1. Al(N(CH3)2)2* + TiI4* → Al(N(CH3)2)2I* + TiI3* on the Al-terminated γ-TiAl(110) surface: rev-vdW-DF2 (remark: the program warned about an electronic state; close to its periodic image, so may depend on the cell's size) Ti-I bond length in the transition state (breaking bond) 3.66 Å, d_TS(Al-I), forming bond 3.18 Å, ν‡ (magnitude of the imaginary frequency, fixed slab) 46 cm^-1, transition-state net Bader charge of the adsorbate -2.11 e